Computed values

At the r²SCAN level, Ca4N2S in #63 shows an electron occupation of the 2p subshell per nitrogen atom of 4.9, a VBM-referenced center of mass of the occupied N 2p partial DOS of -0.82 eV, an electron occupation of the 3p subshell per sulfur atom of 5.4 and a VBM-referenced center of mass of the occupied S 3p partial DOS of -3.16 eV. According to r2SCAN+rVV10, Sr5PbTe6 in C2/m has a first-neighbor distance r(Pb–Te) of 3.30 Å and a first-neighbor distance r(Sr–Te) of 3.32 Å. At the r2SCAN+U shifted to the HSE06 gap level, Zr2CrBa3O9 in #12 shows a principal refractive index at 589 nm (35° from a) of 2.13, a refractive index (589 nm, 36° from c) of 2.26 and a n (E ∥ b, λ = 589 nm) of 2.28. At the r2SCAN+rVV10 level, AlGa2BiSe6 in #15 shows a theoretical direct band gap of 1.86 eV and a theoretical band gap including spin-orbit coupling of 1.48 eV. According to r²SCAN, Ta2Pd9Al in P4/mmm has an ε2 at 3 eV excluding the intraband (Drude) term of 22 and an ε2 at 5 eV excluding the intraband (Drude) term of 7.4. At the r²SCAN level, R-phase nitinol in #147 shows an electronic density of states at the Fermi level N(EF) of 0.70 per eV per atom. At the r2SCAN+rVV10 shifted to the HSE06 gap level, C18H18N4NiO6 in #2 shows a threshold energy for direct absorption of 1 per micrometer of 3.55 eV, a theoretical onset energy in excess of the band gap Eg of 0.13 eV, a threshold energy for direct absorption of 10 per micrometer of 5.22 eV, a direct optical absorption coefficient α at λ = 589 nm of 0.00 per μm and an ideal solar cell efficiency for a 0.5 μm thick absorber with direct absorption only of 0.9 %. At the r²SCAN level, Co2TaB3 in #62 shows a magnetization M of 0.29 Bohr magnetons per atom.